DFT results

asymmetric 41.0° grain boundary (1 -11 7)/(3 -3 1) (Σ57) in L12 Al3Sc | r2SCAN | ΔV/A: 0.47 Å | minimum Al-Al distance: 2.49 Å | closest Al-Sc approach: 2.69 Å | minimum Sc-Sc distance: 3.07 Å
asymmetric 52.2° grain boundary (5 -11 3)/(-5 -9 7) (Σ31) in fcc Al | r2SCAN | ΔV/A: 0.25 Å | minimum Al-Al distance: 2.55 Å
asymmetric 64° grain boundary (-2 1 -15)/(6 -3 5) in D022 Al3Ti | r2SCAN | ΔV/A: 0.24 Å | minimum Al-Al distance: 2.54 Å | closest Al-Ti approach: 2.58 Å | minimum Ti-Ti distance: 2.79 Å
asymmetric 27.8° grain boundary (2 -8 7)/(-10 4 1) (Σ13) in L12 Al3Lu | r2SCAN (remark: a lower structure may exist) | ΔV/A: 0.38 Å | minimum Al-Al distance: 2.54 Å | closest Al-Lu approach: 2.80 Å | minimum Lu-Lu distance: 3.15 Å